* Ag1 Br5 Cl1 Cs2 Sn1 in I4mm: LAK near-Fermi-level density of states (DOS, window half-width ≈ 0.2 eV) 0.139 states/eV per atom
* Sn3Se4 in C2/m, at 4.5 GPa: TM near-Fermi-level density of states (DOS, window half-width ≈ 0.2 eV) 0.338 states/eV per atom
* Hg1 Pb2 Se4 Zn1 in Pmmm: vdW-DF2 near-Fermi-level density of states (DOS, window half-width ≈ 0.2 eV) 0.537 states/eV per atom
* Al1 C2 Ru1 Zr4 in P-6m2: DFT (LDA) near-Fermi-level density of states (DOS, window half-width ≈ 0.2 eV) 0.625 states/eV per atom
* Pt2Si in I4/mmm, +2% uniaxial strain along [110]: rSCAN near-Fermi-level density of states (DOS, window half-width ≈ 0.2 eV) 0.307 states/eV per atom, mean Fermi velocity ⟨vF⟩ 8.879 10⁵ m/s
* C1 N2 Nb3 in Immm: rVV10 near-Fermi-level density of states (DOS, window half-width ≈ 0.2 eV) 0.372 states/eV per atom
* Se1 Te1 in C2/m, -2% isotropic strain within the (001) plane: DFT (LDA) (remark: doubtful: it relaxed to a cell whose proportions differ from the given one's by over 8%) near-Fermi-level density of states (DOS, window half-width ≈ 0.2 eV) 0.340 states/eV per atom, mean Fermi velocity ⟨vF⟩ 7.971 10⁵ m/s, strain energy 3.779 meV atom⁻¹, average in-plane stress (σxx + σyy)/2 (tensile > 0) -1.116 GPa
* AlBiS in Cmc21, -3% biaxial strain in the (001) plane: hybrid DFT (HSE06) near-Fermi-level density of states (DOS, window half-width ≈ 0.2 eV) 0.128 states/eV per atom
* Ga4 Mn1 Ni5 in P4/mmm: DFT-PBEsol near-Fermi-level density of states (DOS, window half-width ≈ 0.2 eV) 0.516 states/eV per atom, spin polarization near the Fermi level -11.20 %, largest local spin magnetic moment μ_spin 3.394 μB
* B2 La1 Ti2 in I4/mmm: DFT (LDA) near-Fermi-level density of states (DOS, window half-width ≈ 0.2 eV) 0.778 states/eV per atom
* B4 Co1 Fe2 Ni1 in Amm2, biaxially strained by +1% in the (010) plane, cell otherwise fixed: DFT-PBEsol near-Fermi-level density of states (DOS, window half-width ≈ 0.2 eV) 0.394 states/eV per atom, spin polarization near the Fermi level -9.66 %, largest local spin magnetic moment μ_spin 0.722 μB, average in-plane stress (σxx + σyy)/2 (tensile > 0) 7.109 GPa
* Ag2 Al6 Cu1 Ni1 in Amm2, in the unit cell of Ru2NiCuAl6: DFT (r2SCAN) (remark: doubtful) near-Fermi-level density of states (DOS, window half-width ≈ 0.2 eV) 0.381 states/eV per atom
* HCl in Fm-3m, at 1.5 GPa: TASK near-Fermi-level density of states (DOS, window half-width ≈ 0.2 eV) 0.258 states/eV per atom, mean Fermi velocity ⟨vF⟩ 2.973 10⁵ m/s
* TiFe2Ga in Fm-3m: r2SCAN+SOC (remark: doubtful) near-Fermi-level density of states (DOS, window half-width ≈ 0.2 eV) 1.147 states/eV per atom, largest local spin magnetic moment μ_spin 2.502 μB, largest orbital moment magnitude on any atom 0.083 μB
* Ce2 Fe1 Ge4 in Amm2, [100] axis strained uniaxially by -1%: DFT-PBEsol near-Fermi-level density of states (DOS, window half-width ≈ 0.2 eV) 1.416 states/eV per atom, spin polarization near the Fermi level -20.16 %, largest local spin magnetic moment μ_spin 0.900 μB, strain energy 1.001 meV atom⁻¹, σ_uniaxial (tensile > 0) -1.622 GPa
* Nb2Mo2CN3 in P3m1: DFT (r2SCAN) near-Fermi-level density of states (DOS, window half-width ≈ 0.2 eV) 0.366 states/eV per atom